[r²SCAN] heavily doped InGaZnO4 (R3m) in which 3.1×10²¹ selenium atoms per cm³ replace 6.25% of the oxygen atoms, crystal with Ga and Zn in separate layers, periodic array of neutral dopants, site beside 1 Ga and 3 Zn, at the undoped r2SCAN lattice, site symmetry 3m, no spin-orbit coupling (remark: not checked against measurements; another form is close in energy, and other methods may prefer it; the valence band edge is ill-defined): calculated mean energy of the Se p level in the gap (above the valence band edge) = 0.22 eV, calculated bottom of the Se p level in the gap (above the valence band edge) = -0.30 eV, calculated top of the Se p level in the gap (above the valence band edge) = 0.69 eV, filling of the Se p level in the gap = 100 %, share on Se of the Se p level in the gap = 31 %